DFT results

InAl2BP4 [P3m1], (11-20) surface, 3.8 Å thick film
functional: PBE0@PBE
computed energy band gap: 2.7 eV

θ-TaN [P-6m2], (11-20) surface, 13.2 Å thick film
functional: DFT (LDA)
remark: doubtful: it includes the strain energy of another functional's geometry
surface energy σ: 3.6 J/m^2